{"compound": "SiOCH, modeled as methylated amorphous SiO₂ with 2.8 Si-CH₃ and 1.4 OH per nm²", "system": "reaction [C7H5O2]* + Ru(tmm)(CO)3 → [C7H5O2]Ru(tmm)(CO)2* + CO (Ru(tmm)(CO)3 = tricarbonyl(trimethylenemethane)ruthenium) at a full inhibitor layer of benzoic acid (bound by PhCOOH + OH* → C7H5O2* + H2O; 0.7 per nm²), in-plane cell area 1.45 nm², pressure of the gas 10 Pa", "method": "transition-state theory on r2SCAN+rVV10", "remark": "not checked against measurements; an unconfirmed saddle; one patch of a glass that a learned potential made; the slab may have a lower form; with estimated vibrations", "log10 of the prefactor of the reaction from the adsorbed state in s⁻¹ (250 °C)": 13.1, "log10 of the rate constant of the reaction from the adsorbed state in s⁻¹ (250 °C)": -5.5}
{"compound": "bare ruthenium(0001)", "system": "reaction MoO2Cl2 → MoOCl2* + O* at a full inhibitor layer of pyridine (bound by pyridine → pyridine*; 2.5 per nm²), in-plane cell area 1.57 nm², pressure of the gas 10 Pa", "method": "transition-state theory on r2SCAN+rVV10", "remark": "not checked against measurements; with estimated vibrations", "log10 of the prefactor of the reaction from the adsorbed state in s⁻¹ (400 °C)": 13.2, "log10 of the rate constant of the reaction from the adsorbed state in s⁻¹ (400 °C)": -2.4}
{"compound": "bare tungsten(110)", "system": "reaction AlMe3 → AlMe2* + Me* (AlMe3 = trimethylaluminium) at a full inhibitor layer of bis(dimethylamino)dimethylsilane (bound by SiMe2(NMe2)2 → SiC4H12N* + C2H6N*; 1.3 per nm²), in-plane cell area 1.48 nm², pressure of the gas 10 Pa", "method": "transition-state theory on r2SCAN+rVV10", "remark": "not checked against measurements; from a constrained structure, not a true saddle; the top may be a constrained point on the way into the layer; with estimated vibrations", "log10 of the prefactor of the reaction from the adsorbed state in s⁻¹ (250 °C)": 12.1, "log10 of the rate constant of the reaction from the adsorbed state in s⁻¹ (250 °C)": 7.3}